{"compound": "Cu2AgO4", "space_group": "Imma, #74", "system": "-0.5% biaxial strain in the (010) plane", "method": "r²SCAN", "near-Fermi-level density of states (DOS, window half-width ≈ 0.4 eV) [states/eV per atom]": 0.432, "strain energy [meV atom⁻¹]": 0.447, "average in-plane stress (tensile positive) [GPa]": -0.678}
{"compound": "Rh6SnPb", "space_group": "C2/m", "system": "C2/m order", "method": "r²SCAN", "near-Fermi-level density of states (DOS, window half-width ≈ 0.4 eV) [states/eV per atom]": 1.062, "energy relative to the Cmmm ordering [meV atom⁻¹]": -2.227}
{"compound": "CoSrF4", "space_group": "Cmcm, #63", "method": "r²SCAN", "near-Fermi-level density of states (DOS, window half-width ≈ 0.4 eV) [states/eV per atom]": 0.421, "spin polarisation of the electronic states near the Fermi level [%]": -100, "maximum atom-resolved spin moment [Bohr magnetons]": 2.749}
{"compound": "GaAs", "space_group": "Cmcm", "method": "r²SCAN", "near-Fermi-level density of states (DOS, window half-width ≈ 0.4 eV) [states/eV per atom]": 0.327}
{"compound": "Mo3TaSe6Te2", "space_group": "Cm, #8", "system": "-1% uniaxial strain along [100]", "method": "HISS", "near-Fermi-level density of states (DOS, window half-width ≈ 0.4 eV) [states/eV per atom]": 0.260}
{"compound": "In5AgAuPd5", "space_group": "Cm, #8", "system": "+0.5% biaxial strain in the (100) plane", "method": "r²SCAN", "near-Fermi-level density of states (DOS, window half-width ≈ 0.4 eV) [states/eV per atom]": 0.371, "strain energy [meV atom⁻¹]": 0.616, "average in-plane stress (tensile positive) [GPa]": 0.876}
{"compound": "GaCo3Mn5Nb3", "space_group": "P3m1, #156", "method": "OFR2", "near-Fermi-level density of states (DOS, window half-width ≈ 0.4 eV) [states/eV per atom]": 1.200}
{"compound": "Ga3In3PSb5", "space_group": "Pmm2, #25", "method": "BEEF-vdW", "near-Fermi-level density of states (DOS, window half-width ≈ 0.4 eV) [states/eV per atom]": 0.417}